First-principles data

Task: estimate the RPBE on r2SCAN geometries result for one impact of a neutral 14.3 eV Xe atom on Pt(111) without adsorbates (45° off-normal incidence, aimed along a line 1.08 Å from one top-layer Pt atom and 1.87 Å from another, substrate temperature 0 K, at the instant of maximum force on the projectile) (remark: not checked against measurements; one trajectory, not a mean).
Answer: potential energy (relative to the slab at rest and the projectile far away) 7.11 eV

Q: What does PBEsol ΔSCF on r2SCAN+rVV10 geometries give for a Si atom (in C3H10NSi; bonded to N and 3 C) of reacted SiMe3(NHSiMe3) (split into C3H9Si (on O) and C3H10NSi (on Hf)) on bare monoclinic HfO2(-111) (coverage 0.76 per nm²) (remark: not checked against measurements; other products may be lower)?
A: The core-level Si 2p3/2 binding-energy shift (relative to Si bonded to N and 3 C in gaseous SiMe3(NHSiMe3)) is -0.74 eV.

Q: What does HSE06 on r2SCAN geometries give for Si (Fd-3m) (under (001)[100] shear, all other stress components relaxed) (remark: the same calculation in r2SCAN missed its lab check; in r2SCAN an instability sets in before the peak)?
A: The ideal shear strength (estimated at r2SCAN's peak strain) is 17.3 GPa.

Task: estimate the PBE0-D3(BJ)/SMD//B3LYP-D4 with no outer waters result for the aqueous conversion of [Cu(NO2)(H2O)3] (roughly tetrahedral, singlet, ligand bound by 1 N) to [Cu(NO2)(H2O)2] (T-shaped, singlet, ligand bound by 1 N) (balanced by liquid water; ligand, in any protonation state: nitrite) (remark: not checked against measurements).
Answer: standard Gibbs energy change at 25 °C -3.2 kJ/mol

Task: estimate the rev-vdW-DF2 result for NH3 adsorbed on Mo(110) precovered with 2.7 CH2CHCH2 per nm² (1.12 nm² cell).
Answer: shortest bond from adsorbate N to surface Mo 2.31 Å and longest N-H bond length within the adsorbate 1.03 Å

Task: estimate the optB88-vdW//rev-vdW-DF2 result for AlMo₃(111) surface (Pm-3n) (outer planes as cut: Mo3/Al/Mo3/Al at depths of 0.0/0.7/1.4/2.1 Å) (remark: not checked against measurements).
Answer: work function 4.29 eV

Q: What does PBEsol give for V_Ni-mediated Pt_Ni diffusion in fcc Ni (path: the lowest for long-range travel)?
A: The migration barrier is 1.44 eV.

Q: What does r2SCAN-D4/SMD//B3LYP-D4 give for the aqueous cleavage of the Hf-N bond of Hf(NH2)3-NHHf(NH2)3 (a cluster model of a nitrogen-rich nitride of Hf) by H3PO4 (with 3 more explicit water molecules and 1 mol dm⁻³ etchant, entering group attaches to the metal first, not the most favourable route found) (remark: this method missed its lab check; the metal has fewer neighbors than in many solids, so may react far more easily than its film; the metal may hold too few waters; ωB97M-V's barriers on metals are below measured ones; forms with a further bridge, which can be much lower, were left out)?
A: The Gibbs energy barrier at 25 °C (largest rise from the reactants or any minimum reached first) is 84.3 kJ/mol.

Q: What does r2SCAN+rVV10 give for a perovskite (SrHfO₃)_8 cell with Y occupying 2 of the Sr positions and 1 more left vacant (lowest-energy configuration found, zero stress, space group Pm) (remark: not checked against measurements)?
A: The share of O in the valence band edge is 0.94, the share of Hf in the conduction band edge is 0.78, the share of Sr in the conduction band edge is 0.10 and the share of O in the conduction band edge is 0.08.

Q: What does transition-state theory on r2SCAN+rVV10 give for the reaction Mg(C5H5)2(g) + H* → MgC5H5* + C5H6(g) (exchange with a surface group; the molecule's C atom bonds to the surface group's H atom, and the rest of the molecule stays on the surface) at a surface N atom on H-covered (000-1) surface of AlN (three out of four top-layer atoms carry H, 1.00 nm² simulation cell) (remark: not checked against measurements; crowded by its periodic images)?
A: The log10 of the rate constant of crossing the barrier in s⁻¹ (from an intermediate, 1100 °C) is 7.4, the log10 of the rate constant of crossing the barrier in s⁻¹ (from an intermediate, 1350 °C) is 8.1 and the log10 of the rate constant of crossing the barrier in s⁻¹ (from an intermediate, 1600 °C) is 8.7.

Task: estimate the scalar-relativistic r2SCAN result for an isolated system of one neutral germanium atom and one neutral molybdenum atom (lowest-lying state found, rV(r)/(Z_1Z_2) in atomic units) (remark: not checked against measurements).
Answer: screening function (0.3 Å apart) 0.132, screening function (0.35 Å apart) 0.104, screening function (0.4 Å apart) 0.0818, screening function (0.45 Å apart) 0.0662, screening function (0.5 Å apart) 0.0542 and screening function (0.6 Å apart) 0.0343

Q: What does rev-vdW-DF2//r2SCAN+rVV10 give for the removal of one surface atom as AlF3(g) on clean Al(111) surface after uptake of 7.3 F atoms/nm² (0.83 nm² slab cell) (remark: not checked against measurements; a rebuilt layer, which a real surface needn't reach; an upper bound)?
A: The removal energy (at the easiest site found, with any ligands taken from the surface) is 1.97 eV.